First-principles data

| Crystal | Space group | Method | Result |
|---|---|---|---|
| V₆GaP | Pm3̄ | r²SCAN | bare Drude plasma energy 3.55 eV; energy of the lowest plasmon mode 20.19 eV; fraction of incident sunlight absorbed by an opaque specimen 38 %; fraction of daylight transmitted by a 10-nm-thick film 15 %; absorptive part ε2 of the interband dielectric function averaged from 800 to 2500 nm 49 |
| Zr4NiAg | P4/mcc | r²SCAN | bare Drude plasma energy 2.55 eV; unscreened plasma energy (minimum over polarisation directions) 2.29 eV; energy of the lowest plasmon mode 15.62 eV; −Re(ε)/Im(ε) at a wavelength of 633 nm 0.56; fraction of incident sunlight absorbed by an opaque specimen 35 %; fraction of daylight transmitted by a 10-nm-thick film 27 % |
| Th₂IrAs₂ | P6₃/mmc | r²SCAN | bare Drude plasma energy 2.62 eV; unscreened plasma energy (minimum over polarisation directions) 2.49 eV; energy of the lowest plasmon mode 15.69 eV; fraction of incident sunlight absorbed by an opaque specimen 56 %; fraction of daylight transmitted by a 10-nm-thick film 40 %; bandwidth of hyperbolic dispersion 0.00 eV |
| ScIr₂Zn | P4/mmm | r²SCAN | bare Drude plasma energy 5.23 eV; unscreened plasma energy (minimum over polarisation directions) 4.33 eV; energy of the lowest plasmon mode 13.26 eV; −Re(ε)/Im(ε) at a wavelength of 633 nm 0.40; fraction of incident sunlight absorbed by an opaque specimen 38 %; fraction of daylight transmitted by a 10-nm-thick film 27 % |